First-principles data

Task: estimate the r2SCAN result for monoclinic wolframite-type WCuO₄ (+1% (010) biaxial strain) (remark: not the ground state; doubtful: two programs disagree under PBEsol).
Answer: average in-plane stress (σ_xx + σ_yy)/2 (tensile > 0) 2.072 GPa

Q: What does B3LYP give for tetragonal Al₂Ga₃YN₆ (P-4m2, no. 115)?
A: The calculated lowest direct band-gap energy E_dir is 3.369 eV.

Task: estimate the PBEsol result for trigonal SnInZnMg (P3m1, no. 156).
Answer: heat of formation 0.02 eV per atom

Task: estimate the r2SCAN+rVV10+SOC result for tetragonal ZrRb₂ClI₅ (I4mm, no. 107) (remark: doubtful).
Answer: average electron effective mass 1.10 m_e